We ran r²SCAN+rVV10 on the etch step (*O)3SiF + Cl2(g) → (*O)2SiClF + *OCl (Cl2 breaking the Si-O back bond) on am-SiO2 with 4.1 F per nm² of surface (at a site where one Si atom starts bonded to F at 1.56, O at 1.61, O at 1.62, O at 1.63 Å, 1.45 nm² cell) (remark: one patch of a glass that a learned potential made; one site of one small amorphous model; the surface is metastable, as it has a lower form) and found that its equilibrium length of the newly formed Si-Cl bond in the optimized product structure is 2.00 Å and its equilibrium length of the newly formed O-Cl bond in the optimized product structure is 1.69 Å.